Calculations on the gas-phase protolysis Rh(CH2CHCHCH2)Cp + HI → Rh(CH2CHCHCH2)I + CpH with ωB97X-D3(BJ) yield a new Rh–I bond length in the first product of 2.53 Å, a Mayer bond order (MBO) of the newly formed Rh–I bond in the first product of 0.95, a first product's Hirshfeld charge on rhodium of 0.28 e, a H-C distance (new bond, second product) of 1.11 Å and a Mayer bond order (MBO) of the newly formed H–C bond in the second product of 0.92.